Calculated properties

VC (space group Fm3̄m), (110) cleavage, interlayer spacing 1.47 Å at the cut, mixed V/C termination on both faces | r²SCAN (remark: not checked against measurements; r2SCAN probably overstates the clean faces' magnetism) | theoretical cohesive strength for rigid-block separation: 53.3 GPa | critical opening δc at peak cohesive stress: 0.53 angstrom